We ran DFT (r2SCAN) on AgIn5S4Se4 [P-42m] (remark: without LO-TO splitting) and found that its highest phonon wavenumber at q = 0 (without LO–TO splitting) is 321 cm^-1.

When KNCO [R3m] is calculated with PBE0, the calculated energy band gap is 6.54 eV.

When VIr2Rh [P4/mmm] is calculated with PET-OMAD-S (machine-learned potential), the volume is 13.5 Å3/atom.

We ran DD-RSH-CAM on Bi1 Ge2 Nb1 O6 [R3] and found that its calculated minimum direct energy gap is 3.570 eV.